Simulation summary

| Crystal | Symmetry | Method | Result | measured |
|---|---|---|---|---|
| trigonal C6 F1 Rb1 | P3m1 | r²SCAN+rVV10 | mass per unit volume 2.84 g/cm^3; energy above the lowest-energy combination of other phases 78 meV per atom; cohesive energy (E_coh) 6.65 eV per atom | - |
| triclinic KHSeO3 (potassium hydrogen selenite) | P-1 | r²SCAN+rVV10 | mass per unit volume 3.38 g/cm^3; energy above the lowest-energy combination of other phases -26 meV per atom; cohesive energy (E_coh) 3.75 eV per atom | - |
| orthorhombic Cl1 S1 Th1 | Pmmn | r2SCAN meta-GGA | mass per unit volume 5.60 g/cm^3; energy above the lowest-energy combination of other phases 139 meV per atom; cohesive energy (E_coh) 5.58 eV per atom; DOS(EF) 0.56 per eV per atom | - |
| rhombohedral Bi7 Gd2 Mg8 | R-3m | DFT (PBE) | mass per unit volume 6.49 g/cm^3; energy above the lowest-energy combination of other phases 1 meV per atom; cohesive energy (E_coh) 2.56 eV per atom; DOS(EF) 0.54 per eV per atom | - |
| orthorhombic As1 Be2 Ca1 P1 | Pnma | r2SCAN meta-GGA | mass per unit volume 3.35 g/cm^3; energy above the lowest-energy combination of other phases 30 meV per atom; cohesive energy (E_coh) 3.97 eV per atom | - |
| hexagonal Au2 Bi2 U1 | P63/mmc | r2SCAN meta-GGA | mass per unit volume 12.33 g/cm^3; cohesive energy (E_coh) 3.59 eV per atom; DOS(EF) 0.756 per eV per atom | - |
| orthorhombic Ba1 Er2 Ni1 O5 | Immm | DFT (PBE) | mass per unit volume 8.29 g/cm^3; energy above the lowest-energy combination of other phases 93 meV per atom | - |
| rhombohedral Li8 O6 Zr1 | R-3 | r2SCAN meta-GGA | mass per unit volume 3.04 g/cm^3; energy above the lowest-energy combination of other phases -2 meV per atom; cohesive energy (E_coh) 4.74 eV per atom | density 2.99 g/cm³ |